We ran r²SCAN on intermetallic Ni₆Au₃ZnCu₂ (C2/m) (remark: doubtful) and found that its Γ-point frequency of the computational cell's topmost phonon branch is 246.3 1/cm and its mixing energy relative to Ni₂AuZn and Ni₂AuCu in the P4/mmm structure is 8.459 meV per atom. When copper aluminum disulfide (R3̄m) is calculated with PET-OMAD-S (machine-learned potential), the Γ-point frequency of the computational cell's topmost phonon branch is 478.4 1/cm. We ran r²SCAN on Mg2CdZnSe2S2 (Cm) and found that its Γ-point frequency of the computational cell's topmost phonon branch is 341.4 1/cm and its mixing energy relative to Mg₂CdZnSe₄ and Mg₂CdZnS₄ in the Cm structure is 4.917 meV per atom. We ran r²SCAN on cadmium magnesium sulfide (CdMg₂S₃) (P3m1) and found that its Γ-point frequency of the computational cell's topmost phonon branch is 377.7 1/cm. We ran SevenNet-0 (machine-learned potential) on thallium lead chloride (Tl₂PbCl₄) (C2/m) (remark: doubtful: it relaxed to a cell whose proportions differ from the given one's by over 8%) and found that its Γ-point frequency of the computational cell's topmost phonon branch is 191.7 1/cm. When potassium sodium niobate (R3m) is calculated with r²SCAN+D3(BJ)-ATM, the Γ-point frequency of the computational cell's topmost phonon branch is 931.0 1/cm. We ran r²SCAN on Cd₂AlPO₂ (Cmc2₁) and found that its Γ-point frequency of the computational cell's topmost phonon branch is 697.9 1/cm. We ran PBEsol on Cd₃ZnHgSe₄Te (Cm) and found that its Γ-point frequency of the computational cell's topmost phonon branch is 209.3 1/cm and its mixing energy relative to Cd₃Hg₂Se₄Te and Cd₃Zn₂Se₄Te in the Cm structure is 4.689 meV per atom. We ran r²SCAN on Cs₃RbBr₃I (Amm2) and found that its Γ-point frequency of the computational cell's topmost phonon branch is 86.69 1/cm and its mixing energy relative to Rb₄Br₃I and Cs₄Br₃I in the Cmmm structure is 2.258 meV per atom. When cesium gallium selenide (CsGaSe₂) (C2/c) is calculated with r²SCAN, the Γ-point frequency of the computational cell's topmost phonon branch is 287.6 1/cm. When Li₂Ca₂Br₃Cl₃ (P1) is calculated with PBEsol, the Γ-point frequency of the computational cell's topmost phonon branch is 290.8 1/cm and the mixing energy relative to LiCaCl₃ and LiCaBr₃ in the R3c structure is 6.253 meV per atom. We ran PBEsol on barium zirconium oxide (Ba₆ZrO₈) (Fm3̄m) and found that its Γ-point frequency of the computational cell's topmost phonon branch is 538.4 1/cm.